Computed values

ordered Ga₀.₅Al₀.₅N (space group P3̄m1) | r2SCAN+D3(BJ) | calculated band gap: 2.82 eV
AgPdSrAsSb (space group P4/nmm), lattice parameters set to SrPdCuAsSb values | r2SCAN+SOC | density of states within about 0.2 eV of the Fermi level: 0.343 states/eV per atom
monoclinic NbAlO₄, uniaxial strain ε = -0.75% along [010] | DD-PBE0 | calculated smallest direct gap: 6.340 eV
Fe₂Sr₃O₄I₂ (space group I4/mmm) | SCAN+rVV10 | net magnetic moment: 0.70 μB/atom
CdPo (space group F-43m) | PBEsol+SOC | calculated band gap: 0.00 eV
PdRb₂F₃Cl (space group Amm2) | PBEsol | shear modulus (Hill average): 10.31 GPa | Young's modulus (Hill average): 26.21 GPa | Poisson's ratio (Hill average): 0.271 | longitudinal speed of sound in a polycrystal: 2.883 km/s | transverse speed of sound in a polycrystal: 1.615 km/s
Ca3Al3Si2TaO14 (space group P321) | PBEsol | calculated band gap: 4.61 eV
CoMn₇ (space group I4/mmm) | PBEsol | density: 8.760 g/cm³ | mean distance to the nearest neighbour: 2.442 Å | lattice constant a: 3.488 Å | lattice constant c: 13.82 Å | mean distance from the Co site to its 12 nearest neighbours: 2.458 Å
NbW7 (space group P4/mmm), at 8 GPa | HSE06 | calculated band gap: 0.00 eV
NOClF₄ (space group I4cm), at a pressure of 2 GPa | HSE06+D3 | change in volume: -7.211 %
YBiIn2O6 (space group P-6m2) | SevenNet-l3i5 (machine-learned potential) | volume: 15.2 Å³/atom
ZrSn2O6 (space group P-31m) | DSH | calculated band gap: 5.94 eV
BiAg₅O₅ (space group C2/m), (001) plane strained biaxially by +1.6% | BLYP | density of states within about 0.4 eV of the Fermi level: 0.393 states/eV per atom
HgPbCs₂Cl₆ (space group P4/mmm), ordered P4/mmm structure with 67% unlike-atom pairs | r2SCAN0 | calculated band gap: 2.54 eV
Y2Ni8SiGe (space group Immm), +1% biaxial strain in the (001) plane | PET-MAD-S 1.6 (machine-learned potential) | volume: 13.7 Å³/atom
InHgBr₄ (space group P1̄), lattice parameters set to HgGaBr₄ values | LDA | mean electron effective mass: 0.66 m_e